{"formula": "MgCdCu3Ga", "sg": "P63mc", "xc": "HSE06", "remark": "doubtful: it includes the strain energy of another functional's geometry", "mixing energy relative to Mg2Cu3Ga and Cd2Cu3Ga in the P63/mmc structure [meV/atom]": -19.31}